## atomic chlorine on the Ni-terminated (100) surface of δ-Ni2Si (lattice axes b < a < c), precovered with 3.8 SiCl per nm², surface cell area 1.05 nm²
rev-vdW-DF2 results
shortest bond from adsorbate Cl to surface Ni: 2.28 Å